{"formula": "Rh3Te2", "sg": "Cmcm", "case": "(021) surface", "xc": "r2SCAN+rVV10", "γ_surf [J/m²]": 1.19}
{"formula": "NaLuS2", "sg": "R-3m, rhombohedral", "xc": "DFT-HSE06", "calculated smallest direct gap [eV]": 4.31}
{"formula": "Hg2Cd3SeS4", "sg": "I-4m2, tetragonal", "xc": "DFT-r2SCAN", "E_f [eV atom⁻¹]": -0.57}
{"formula": "Ba24SnNb15O64", "sg": "R3m, rhombohedral", "xc": "DFT-r2SCAN", "remark": "the magnetic order is undecided", "magnetic moment [μ_B/atom]": 0.01}
{"formula": "Sr3Ge2O7", "sg": "P-1", "xc": "r2SCAN+rVV10", "E_f [eV atom⁻¹]": -2.62}
{"formula": "CaLu7Nb8C16", "sg": "P-1, triclinic", "xc": "DFT-r2SCAN", "E_f [eV atom⁻¹]": -0.59}
{"formula": "Ag3BiTe4(401) surface", "sg": "C2/m, monoclinic", "xc": "r2SCAN+rVV10", "remark": "perhaps lowered by a distortion", "γ_surf [J/m²]": 0.38}
{"formula": "HfTa2Te6", "sg": "C2/m, monoclinic", "xc": "r2SCAN+rVV10", "remark": "the magnetic order is undecided", "magnetic moment [μ_B/atom]": 0.07}